Relaxed structures from a DFT study of these cases:
- an S vacancy with added 2 F near the interface of amorphous HfO2 on monolayer WS2
- an S vacancy near the interface of amorphous HfO2 on monolayer WS2

They can include metastable forms and reference structures, such as a clean host or a free molecule. Learned potentials proposed many of the starting structures, and made any amorphous part.

A periodic cell (F2H8Hf46O96S31W16, charge -1, net moment 1 μB), relaxed in r2SCAN+rVV10:
199
Lattice="12.6808 0 0 0 10.9819 0 0 0 19.6542" pbc="T T T"
S 11.142 1.388 1.439
S 0.071 4.131 1.442
S 11.154 6.844 1.426
S 0.1 9.598 1.433
S 1.633 1.377 1.473
S 9.531 4.095 1.48
S 7.934 6.85 1.508
S 1.682 6.886 1.494
S 9.559 9.617 1.462
S 7.896 1.355 1.585
S 3.252 4.127 1.574
S 6.367 4.145 1.556
S 4.815 6.934 1.63
S 3.272 9.656 1.556
S 6.39 9.688 1.657
S 4.866 1.363 1.78
W 0.028 0.45 3.002
W 9.595 0.466 3.022
W 11.159 3.225 3.016
W 9.569 5.943 3.015
W 0.064 5.958 3.015
W 11.178 8.685 2.978
W 3.09 0.485 3.122
W 1.585 3.2 3.059
W 7.975 3.225 3.104
W 6.41 5.941 3.143
W 3.209 5.979 3.116
W 1.664 8.711 3.063
W 8.013 8.658 3.078
W 4.855 3.29 3.171
W 4.819 8.736 3.198
W 6.487 0.436 3.359
F 4.071 1.729 4.41
S 11.151 6.869 4.543
S 1.479 1.379 4.621
S 11.151 1.384 4.57
S 9.606 4.143 4.607
S 0.029 4.151 4.599
S 8.044 6.838 4.646
S 1.602 6.89 4.635
S 0.043 9.6 4.565
S 9.636 9.588 4.558
S 8.197 1.419 4.677
S 6.439 4.11 4.747
S 3.176 4.168 4.67
S 4.803 6.86 4.708
S 6.512 9.466 4.74
S 3.191 9.659 4.707
F 5.825 0.854 5.235
H 8.866 10.074 6.696
H 11.214 7.453 6.941
H 8.902 3.41 7.163
O 2.378 2.054 7.267
O 11.804 10.655 7.28
O 11.936 2.58 7.38
H 6.203 5.455 7.396
O 12.058 7.521 7.403
O 9.052 10.743 7.362
Hf 10.611 1.182 7.529
O 1.476 4.765 7.635
O 6.618 6.32 7.552
O 3.539 6.626 7.629
O 5.223 3.89 7.799
O 8.829 2.825 7.937
O 4.207 9.789 7.857
O 1.811 9.772 8
Hf 2.999 0.526 8.339
O 5.048 1.102 8.313
Hf 3.483 4.731 8.258
Hf 0.927 2.855 8.371
O 10.922 4.984 8.383
Hf 12.561 9.296 8.436
O 7.459 8.966 8.505
Hf 0.006 5.828 8.595
Hf 6.474 2.596 8.652
Hf 3.163 8.209 8.667
Hf 5.879 10.215 8.858
O 1.205 7.506 9.104
O 7.398 0.681 9.255
O 0.927 1.112 9.328
Hf 7.093 7.031 9.277
O 10.353 0.73 9.434
O 9.01 6.43 9.445
O 10.602 8.847 9.442
Hf 8.994 10.051 9.42
O 2.887 3.204 9.595
O 7.361 4.42 9.574
Hf 9.495 4.396 9.63
O 5.189 8.066 9.603
O 0.524 4.266 9.958
O 3.571 5.581 10.148
O 3.059 0.186 10.345
O 0.345 9.697 10.396
O 5.849 2.547 10.53
O 12.072 6.548 10.471
O 11.026 3.195 10.6
O 2.96 8.293 10.81
O 5.691 10.569 10.796
O 8.334 8.539 10.876
O 8.46 2.663 11.02
Hf 10.101 7.353 10.967
O 6.402 6.23 11.122
Hf 1.066 0.524 11.22
Hf 0.778 7.924 11.212
Hf 10.208 1.569 11.329
Hf 4.513 6.945 11.337
O 8.773 10.932 11.328
Hf 7 1.075 11.436
Hf 2.794 4.023 11.432
O 10.141 5.336 11.409
Hf 6.73 4.17 11.566
Hf 12.083 4.684 11.663
Hf 3.933 10.171 11.866
O 1.397 5.487 11.989
O 1.675 2.318 12.111
O 11.935 0.763 12.223
O 11.529 8.263 12.16
O 4.754 4.304 12.265
O 5.149 8.598 12.508
O 1.978 10.252 12.525
Hf 8.149 9.301 12.787
O 6.742 2.45 13.048
O 8.085 4.689 13.049
O 9.172 7.399 13.017
O 4.433 0.609 13.077
O 1.402 7.905 13.076
O 3.649 6.576 13.186
O 7.036 10.893 13.202
O 9.701 1.708 13.311
O 12.201 3.595 13.394
O 9.845 9.839 13.547
O 2.67 4.049 13.69
O 12.085 6.166 13.685
Hf 1.683 6.092 14.026
Hf 10.951 7.953 14.093
Hf 11.069 0.375 14.167
Hf 1.224 2.613 14.166
O 5.917 5.973 14.21
Hf 8.428 3.03 14.296
Hf 7.952 6.295 14.415
Hf 4.936 7.777 14.368
O 7.092 8.329 14.428
Hf 1.509 9.469 14.419
Hf 5.79 0.893 14.472
Hf 4.53 4.491 14.454
O 12.147 9.601 14.583
O 1.612 0.561 14.694
O 3.459 9.111 14.879
O 4.679 2.519 15.132
Hf 11.459 4.793 15.202
O 9.892 6.181 15.161
O 12.336 1.778 15.371
O 0.837 4.579 15.354
O 1.267 7.55 15.418
O 10.079 3.283 15.479
O 7.706 4.537 15.524
O 3.328 5.831 15.505
O 7.42 1.8 15.551
O 5.611 10.304 15.701
O 10.074 0.553 15.838
O 9.811 8.724 15.906
O 2.161 2.616 16.131
O 11.879 6.572 16.439
O 5.148 7.805 16.4
O 7.75 6.929 16.497
O 5.189 4.513 16.6
Hf 6.987 8.89 16.645
Hf 1.183 0.741 16.744
O 1.545 9.691 16.68
Hf 3.806 9.529 16.891
Hf 11.115 2.104 17.066
Hf 4.135 2.494 17.105
Hf 10.06 7.126 17.137
O 11.719 4.105 17.187
O 7.976 10.539 17.182
O 3.249 0.554 17.314
Hf 1.122 4.004 17.327
Hf 0.722 7.751 17.283
O 11.968 0.138 17.425
Hf 7.106 5.071 17.352
Hf 10.151 10.197 17.395
Hf 7.643 1.564 17.523
Hf 3.704 6.007 17.473
O 2.966 7.929 17.831
O 5.701 1.613 17.927
O 1.518 5.947 17.872
O 0.442 2.228 18.035
O 11.481 8.485 17.962
O 7.767 3.443 18.144
O 3.144 4.022 18.064
O 9.647 1.276 18.222
O 5.556 9.428 18.194
O 9.067 5.673 18.253
O 8.809 8.516 18.272
O 5.568 6.051 18.533
H 9.44 4.905 18.703
H 5.753 10.255 18.656
H 5.697 6.726 19.212
H 8.678 8.336 19.21

A periodic cell (F2H8Hf46O96S31W16), relaxed in r2SCAN+rVV10:
199
Lattice="12.6808 0 0 0 10.9819 0 0 0 19.6542" pbc="T T T"
S 11.145 1.409 1.426
S 0.053 4.162 1.437
S 11.137 6.867 1.42
S 0.095 9.631 1.43
S 1.655 1.406 1.462
S 9.505 4.108 1.477
S 3.238 4.195 1.541
S 1.663 6.929 1.493
S 7.914 6.853 1.502
S 9.554 9.632 1.455
S 7.899 1.369 1.574
S 6.315 4.131 1.581
S 4.798 6.961 1.619
S 3.264 9.697 1.571
S 6.384 9.69 1.644
S 4.88 1.37 1.779
W 0.035 0.488 2.995
W 9.601 0.484 3.011
W 11.143 3.237 3.006
W 1.603 3.256 3.041
W 0.047 5.99 3.009
W 9.553 5.957 3.01
W 11.171 8.708 2.975
W 3.119 0.544 3.126
W 7.959 3.222 3.104
W 3.19 6.02 3.117
W 6.373 5.959 3.135
W 8.002 8.667 3.07
W 1.648 8.75 3.065
W 4.709 3.29 3.161
W 4.811 8.756 3.196
W 6.507 0.429 3.349
F 4.122 1.769 4.445
S 11.135 6.89 4.541
S 1.496 1.43 4.612
S 11.157 1.405 4.562
S 0.015 4.174 4.582
S 9.588 4.157 4.602
S 8.022 6.843 4.636
S 1.579 6.929 4.635
S 0.032 9.641 4.565
S 9.628 9.604 4.551
S 8.204 1.426 4.669
S 6.366 4.107 4.7
S 3.119 4.218 4.683
S 4.789 6.886 4.714
S 6.511 9.466 4.736
S 3.188 9.703 4.698
F 5.85 0.859 5.207
H 8.959 10.061 6.708
H 11.138 7.439 7.041
H 8.942 3.406 7.182
O 2.383 2.039 7.253
O 11.792 10.642 7.268
O 11.949 2.573 7.356
H 6.201 5.441 7.422
O 12.029 7.512 7.402
O 9.05 10.762 7.362
O 6.63 6.306 7.543
Hf 10.622 1.182 7.574
O 1.486 4.761 7.628
O 3.542 6.62 7.629
O 5.223 3.883 7.796
O 4.208 9.784 7.845
O 8.854 2.805 7.941
O 1.808 9.768 7.984
Hf 2.999 0.519 8.341
O 5.051 1.093 8.309
Hf 3.489 4.728 8.279
Hf 0.933 2.849 8.365
O 10.913 4.981 8.371
Hf 12.556 9.287 8.433
O 7.464 8.96 8.502
Hf 0.004 5.817 8.595
Hf 6.473 2.585 8.664
Hf 3.159 8.208 8.66
Hf 5.879 10.205 8.861
O 1.2 7.504 9.087
O 7.4 0.674 9.259
O 0.923 1.106 9.32
Hf 7.097 7.025 9.274
O 9.01 6.425 9.447
O 10.599 8.838 9.435
Hf 8.992 10.045 9.431
O 10.373 0.709 9.463
O 2.879 3.195 9.597
O 7.367 4.404 9.572
Hf 9.5 4.391 9.635
O 5.193 8.066 9.595
O 0.502 4.257 9.936
O 3.587 5.562 10.162
O 3.056 0.179 10.345
O 0.342 9.693 10.389
O 5.846 2.538 10.537
O 12.079 6.541 10.471
O 11.021 3.184 10.603
O 2.959 8.286 10.796
O 5.688 10.562 10.797
O 8.336 8.533 10.877
O 8.456 2.653 11.034
Hf 10.105 7.345 10.97
O 6.4 6.219 11.116
Hf 1.062 0.519 11.217
Hf 0.779 7.923 11.207
Hf 10.206 1.564 11.35
Hf 4.516 6.953 11.331
O 8.772 10.925 11.336
Hf 6.997 1.065 11.446
Hf 2.82 4.002 11.45
O 10.146 5.33 11.409
Hf 6.739 4.16 11.571
Hf 12.09 4.671 11.663
Hf 3.932 10.174 11.873
O 1.407 5.452 11.986
O 1.681 2.307 12.112
O 11.938 0.756 12.235
O 11.533 8.258 12.16
O 4.769 4.274 12.284
O 5.142 8.594 12.511
O 1.973 10.243 12.521
Hf 8.155 9.292 12.791
O 9.176 7.39 13.018
O 4.436 0.614 13.075
O 6.748 2.438 13.059
O 8.09 4.68 13.055
O 1.407 7.89 13.069
O 3.654 6.559 13.175
O 7.034 10.878 13.207
O 9.704 1.696 13.328
O 12.201 3.58 13.396
O 9.851 9.829 13.554
O 2.68 4.03 13.698
O 12.089 6.151 13.673
Hf 1.691 6.077 14.018
Hf 10.959 7.939 14.093
Hf 11.076 0.36 14.176
Hf 1.228 2.599 14.168
O 5.921 5.959 14.216
Hf 8.432 3.021 14.305
Hf 7.955 6.287 14.417
Hf 4.933 7.758 14.366
O 7.09 8.321 14.427
Hf 1.514 9.456 14.415
Hf 5.795 0.888 14.476
Hf 4.54 4.471 14.459
O 12.152 9.584 14.594
O 1.615 0.549 14.698
O 3.468 9.108 14.876
O 4.687 2.508 15.15
Hf 11.464 4.783 15.195
O 9.893 6.169 15.161
O 12.342 1.768 15.381
O 0.842 4.569 15.351
O 1.288 7.537 15.412
O 10.083 3.274 15.489
O 7.708 4.528 15.534
O 3.341 5.823 15.501
O 7.422 1.793 15.561
O 5.617 10.306 15.716
O 10.079 0.544 15.85
O 9.802 8.719 15.914
O 2.167 2.604 16.137
O 11.884 6.58 16.412
O 5.154 7.8 16.398
O 7.752 6.924 16.501
O 5.19 4.502 16.624
Hf 6.997 8.89 16.631
Hf 1.185 0.73 16.748
O 1.551 9.68 16.68
Hf 3.812 9.52 16.888
Hf 11.119 2.1 17.07
Hf 4.138 2.479 17.119
Hf 10.064 7.116 17.132
O 11.724 4.106 17.189
O 7.979 10.534 17.209
O 3.25 0.543 17.33
Hf 1.126 3.997 17.322
Hf 0.727 7.743 17.271
O 11.971 0.132 17.442
Hf 7.103 5.069 17.353
Hf 10.155 10.188 17.399
Hf 7.646 1.563 17.53
Hf 3.708 5.999 17.468
O 2.977 7.921 17.84
O 1.521 5.939 17.874
O 5.704 1.601 17.953
O 0.447 2.225 18.046
O 11.49 8.47 17.967
O 3.146 4.013 18.08
O 9.648 1.285 18.234
O 7.75 3.444 18.171
O 5.567 9.409 18.201
O 9.075 5.665 18.258
O 8.821 8.501 18.28
O 5.572 6.084 18.545
H 5.772 10.255 18.625
H 9.452 4.87 18.653
H 5.725 6.898 19.041
H 8.683 8.3 19.211

A periodic cell (F2H8Hf46O96S31W16), relaxed in r2SCAN+rVV10:
199
Lattice="12.6808 0 0 0 10.9819 0 0 0 19.6542" pbc="T T T"
S 4.338 1.339 1.432
S 5.922 4.101 1.439
S 2.752 9.592 1.439
S 1.177 1.31 1.475
S 7.529 1.321 1.456
S 10.704 1.334 1.524
S 2.764 4.089 1.469
S 9.119 4.07 1.492
S 12.288 4.062 1.488
S 1.182 6.812 1.462
S 4.334 6.843 1.486
S 7.52 6.839 1.478
S 10.695 6.816 1.473
S 5.951 9.592 1.478
S 9.107 9.596 1.518
S 12.271 9.588 1.465
W 2.762 0.416 3.008
W 5.929 0.435 2.995
W 4.353 3.177 2.98
W 7.496 3.161 3.019
W 2.767 5.907 3.045
W 5.931 5.918 3.034
W 9.098 5.915 3.039
W 12.288 5.904 3.04
W 1.183 8.646 3.01
W 10.708 8.647 3.035
W 4.34 8.689 3.029
W 9.094 0.435 3.069
W 12.294 0.41 3.072
W 1.207 3.143 3.054
W 10.703 3.169 3.071
W 7.5 8.663 3.055
F 4.385 1.382 4.182
S 1.23 1.315 4.618
S 7.462 1.347 4.603
S 10.688 1.335 4.633
S 2.808 4.053 4.604
S 5.907 4.065 4.579
S 9.08 4.082 4.604
S 12.305 4.085 4.619
S 1.193 6.828 4.603
S 4.352 6.849 4.6
S 7.508 6.829 4.606
S 10.689 6.813 4.595
S 9.108 9.55 4.588
S 12.299 9.54 4.593
S 2.746 9.572 4.569
S 5.901 9.624 4.607
F 3.481 0.421 6.169
H 9.041 10.093 6.729
H 11.18 7.542 7.085
H 9.032 3.447 7.198
O 11.883 10.677 7.216
O 12.076 2.574 7.3
O 2.666 2.515 7.418
O 12.104 7.586 7.357
O 9.145 10.805 7.369
H 6.266 5.456 7.477
O 6.753 6.298 7.549
Hf 10.727 1.213 7.573
O 1.503 4.863 7.634
O 3.639 6.537 7.706
O 5.359 3.887 7.835
O 8.946 2.815 7.931
O 4.375 9.729 7.9
O 1.937 9.77 7.911
Hf 3.162 0.608 8.099
O 5.232 1.107 8.278
Hf 3.548 4.589 8.294
O 10.99 5.005 8.337
Hf 0.989 2.949 8.42
Hf 0.032 9.357 8.392
O 7.595 8.967 8.512
Hf 0.066 5.901 8.584
Hf 3.273 8.199 8.639
Hf 6.631 2.606 8.69
Hf 6.009 10.21 8.882
O 1.278 7.571 9.075
O 1.074 1.108 9.178
O 7.548 0.696 9.288
Hf 7.221 7.014 9.286
O 10.724 8.855 9.436
Hf 9.124 10.06 9.44
O 10.516 0.724 9.464
O 9.147 6.461 9.46
O 7.504 4.449 9.585
Hf 9.629 4.423 9.65
O 5.344 8.047 9.622
O 2.904 3.228 9.751
O 0.533 4.334 9.907
O 3.198 0.159 10.242
O 3.78 5.509 10.209
O 0.45 9.77 10.354
O 12.211 6.592 10.507
O 5.985 2.561 10.555
O 11.15 3.208 10.603
O 3.076 8.288 10.764
O 5.84 10.575 10.814
O 8.467 8.56 10.892
O 8.597 2.68 11.031
Hf 10.239 7.379 10.975
Hf 1.259 0.576 11.111
O 6.545 6.229 11.161
Hf 0.894 8.015 11.187
Hf 10.364 1.579 11.347
Hf 4.652 6.971 11.303
O 8.927 10.944 11.349
Hf 7.151 1.079 11.444
O 10.276 5.359 11.413
Hf 3.031 4.029 11.549
Hf 6.896 4.175 11.593
Hf 12.223 4.706 11.676
Hf 4.048 10.206 11.812
O 1.546 5.403 12.017
O 1.829 2.311 12.136
O 12.102 0.787 12.209
O 11.665 8.32 12.168
O 4.97 4.24 12.382
O 5.23 8.62 12.511
O 2.08 10.264 12.465
Hf 8.305 9.319 12.795
O 9.322 7.415 13.032
O 1.556 7.896 13.041
O 4.55 0.635 13.052
O 6.913 2.437 13.07
O 8.241 4.694 13.081
O 3.8 6.534 13.169
O 7.166 10.888 13.203
O 9.854 1.721 13.327
O 12.327 3.591 13.408
O 9.995 9.858 13.568
O 12.219 6.17 13.664
O 2.838 4.027 13.756
Hf 1.835 6.091 14.012
Hf 11.238 0.386 14.146
Hf 11.106 7.965 14.091
Hf 1.367 2.603 14.158
Hf 8.578 3.028 14.316
O 6.068 5.987 14.262
Hf 5.057 7.771 14.345
Hf 5.914 0.912 14.44
Hf 8.099 6.308 14.425
O 7.226 8.345 14.421
Hf 1.653 9.479 14.376
Hf 4.696 4.492 14.499
O 12.301 9.61 14.594
O 1.77 0.559 14.693
O 3.59 9.113 14.869
O 4.84 2.524 15.181
Hf 11.606 4.795 15.188
O 10.034 6.18 15.171
O 12.494 1.771 15.386
O 0.981 4.589 15.35
O 1.409 7.561 15.389
O 10.227 3.284 15.504
O 3.479 5.858 15.518
O 7.555 1.807 15.566
O 7.856 4.545 15.555
O 5.744 10.333 15.685
O 10.239 0.557 15.835
O 9.964 8.729 15.906
O 2.313 2.611 16.145
O 12.031 6.578 16.419
O 5.288 7.834 16.389
O 7.896 6.962 16.512
Hf 7.119 8.927 16.584
Hf 1.322 0.739 16.743
O 5.331 4.526 16.657
O 1.687 9.693 16.672
Hf 3.934 9.531 16.866
Hf 11.263 2.115 17.063
Hf 4.274 2.473 17.134
Hf 10.214 7.125 17.13
O 11.871 4.116 17.19
O 8.12 10.547 17.207
O 3.381 0.552 17.345
Hf 1.272 4.008 17.311
Hf 0.873 7.754 17.256
Hf 7.237 5.1 17.357
Hf 10.303 10.2 17.366
O 12.11 0.152 17.465
Hf 7.78 1.583 17.524
Hf 3.846 6.014 17.479
O 3.114 7.941 17.845
O 1.672 5.947 17.881
O 5.838 1.575 17.978
O 11.658 8.477 17.96
O 0.596 2.243 18.051
O 3.296 4.018 18.095
O 9.774 1.326 18.22
O 7.829 3.464 18.201
O 5.697 9.485 18.16
O 9.22 5.671 18.263
O 9.021 8.525 18.289
H 5.886 10.383 18.478
H 9.603 4.856 18.608
O 5.719 6.168 18.551
H 5.88 7.048 18.912
H 8.913 8.354 19.228

A periodic cell (F2H8Hf46O96S31W16), relaxed in r2SCAN+rVV10:
199
Lattice="12.6808 0 0 0 10.9819 0 0 0 19.6542" pbc="T T T"
S 4.264 1.35 1.429
S 5.85 4.112 1.439
S 2.672 9.604 1.435
S 1.096 1.321 1.478
S 7.457 1.334 1.465
S 10.626 1.348 1.538
S 2.683 4.098 1.463
S 9.043 4.083 1.504
S 12.206 4.072 1.494
S 1.101 6.824 1.459
S 10.616 6.829 1.482
S 4.261 6.854 1.477
S 7.449 6.853 1.484
S 5.874 9.606 1.479
S 9.026 9.612 1.527
S 12.187 9.603 1.469
W 2.686 0.428 3.005
W 5.852 0.447 2.998
W 4.275 3.191 2.975
W 7.419 3.173 3.028
W 2.69 5.919 3.036
W 5.854 5.93 3.032
W 9.022 5.928 3.049
W 12.212 5.916 3.043
W 1.104 8.658 3.007
W 4.262 8.7 3.024
W 10.629 8.66 3.042
W 9.017 0.447 3.082
W 12.219 0.421 3.081
W 1.13 3.155 3.055
W 10.626 3.182 3.084
W 7.42 8.676 3.059
F 4.304 1.4 4.178
S 1.163 1.326 4.622
S 10.616 1.346 4.646
S 7.381 1.359 4.612
S 2.733 4.068 4.598
S 5.824 4.078 4.579
S 9.001 4.096 4.616
S 12.233 4.099 4.625
S 1.121 6.839 4.599
S 7.426 6.842 4.61
S 10.615 6.827 4.604
S 4.272 6.861 4.593
S 12.224 9.549 4.596
S 2.667 9.584 4.564
S 5.817 9.636 4.608
S 9.026 9.56 4.595
F 3.481 0.397 6.168
H 9.034 10.09 6.735
H 11.204 7.537 7.095
H 9.056 3.441 7.202
O 11.922 10.676 7.223
O 12.107 2.566 7.302
O 2.701 2.51 7.422
O 12.13 7.58 7.362
O 9.183 10.791 7.378
H 6.299 5.446 7.489
Hf 10.757 1.206 7.574
O 1.533 4.856 7.638
O 6.786 6.289 7.558
O 3.671 6.528 7.713
O 5.391 3.88 7.841
O 8.973 2.808 7.935
O 4.406 9.721 7.903
O 1.968 9.758 7.92
Hf 3.192 0.598 8.101
O 5.262 1.098 8.277
Hf 3.579 4.58 8.299
O 11.019 4.997 8.34
Hf 1.021 2.942 8.422
Hf 0.061 9.349 8.399
O 7.625 8.961 8.514
Hf 0.095 5.893 8.586
Hf 3.304 8.191 8.644
Hf 6.663 2.598 8.694
Hf 6.037 10.203 8.887
O 1.308 7.561 9.08
O 1.109 1.1 9.181
O 7.577 0.689 9.292
Hf 7.253 7.01 9.293
O 10.755 8.848 9.443
Hf 9.155 10.053 9.444
O 10.544 0.718 9.467
O 9.178 6.454 9.466
O 7.535 4.44 9.591
O 5.376 8.042 9.627
Hf 9.659 4.415 9.654
O 2.933 3.222 9.756
O 0.563 4.326 9.91
O 3.23 0.149 10.245
O 3.813 5.501 10.215
O 0.483 9.761 10.36
O 12.239 6.583 10.51
O 6.016 2.554 10.56
O 11.181 3.201 10.607
O 3.107 8.279 10.769
O 5.872 10.568 10.819
O 8.497 8.552 10.895
O 8.628 2.673 11.035
Hf 10.27 7.371 10.98
Hf 1.292 0.568 11.115
O 6.577 6.223 11.166
Hf 0.925 8.005 11.191
Hf 10.395 1.571 11.35
Hf 4.683 6.964 11.308
Hf 7.182 1.073 11.449
O 10.306 5.351 11.419
O 8.958 10.937 11.353
Hf 3.062 4.023 11.554
Hf 6.927 4.168 11.599
Hf 12.254 4.698 11.679
Hf 4.08 10.198 11.817
O 1.576 5.399 12.019
O 1.86 2.304 12.141
O 12.134 0.78 12.212
O 11.697 8.312 12.172
O 5.002 4.234 12.388
O 5.261 8.613 12.516
O 2.114 10.26 12.47
Hf 8.336 9.313 12.799
O 9.353 7.408 13.036
O 1.589 7.891 13.045
O 4.583 0.63 13.053
O 6.946 2.431 13.074
O 8.272 4.689 13.087
O 3.832 6.526 13.174
O 7.199 10.882 13.208
O 9.886 1.715 13.33
O 12.36 3.586 13.412
O 10.026 9.852 13.572
O 12.252 6.165 13.672
O 2.869 4.021 13.76
Hf 1.865 6.085 14.017
Hf 11.269 0.38 14.149
Hf 11.138 7.96 14.094
Hf 1.4 2.597 14.162
Hf 8.611 3.023 14.32
O 6.101 5.98 14.268
Hf 5.087 7.763 14.349
Hf 5.946 0.907 14.443
Hf 8.132 6.302 14.432
O 7.258 8.338 14.425
Hf 1.685 9.473 14.38
Hf 4.727 4.487 14.505
O 12.333 9.606 14.595
O 1.805 0.554 14.698
O 3.622 9.106 14.873
O 4.872 2.519 15.185
Hf 11.639 4.79 15.194
O 10.068 6.177 15.177
O 12.527 1.763 15.389
O 1.014 4.582 15.355
O 1.437 7.554 15.393
O 10.26 3.278 15.508
O 3.51 5.853 15.523
O 7.588 1.8 15.57
O 7.89 4.541 15.562
O 5.775 10.327 15.687
O 10.272 0.55 15.839
O 10.004 8.723 15.911
O 2.347 2.605 16.149
O 12.066 6.563 16.433
O 5.319 7.827 16.393
O 7.929 6.961 16.521
Hf 7.148 8.923 16.586
Hf 1.356 0.733 16.746
O 5.363 4.521 16.662
O 1.72 9.687 16.675
Hf 3.965 9.525 16.869
Hf 11.296 2.108 17.066
Hf 4.307 2.466 17.14
Hf 10.251 7.119 17.136
O 11.905 4.106 17.196
O 8.154 10.537 17.212
O 3.413 0.545 17.349
Hf 1.307 4.001 17.316
Hf 0.908 7.746 17.262
Hf 7.269 5.095 17.363
Hf 10.339 10.193 17.37
O 12.144 0.146 17.471
Hf 7.812 1.574 17.527
Hf 3.878 6.008 17.485
O 3.145 7.936 17.849
O 1.709 5.939 17.889
O 5.87 1.564 17.981
O 11.701 8.471 17.963
O 0.632 2.236 18.055
O 3.331 4.01 18.102
O 9.806 1.321 18.223
O 7.855 3.456 18.205
O 5.731 9.48 18.161
O 9.254 5.661 18.264
O 9.075 8.521 18.304
H 5.919 10.378 18.479
H 9.641 4.846 18.604
O 5.747 6.164 18.558
H 5.91 7.046 18.916
H 8.981 8.344 19.244
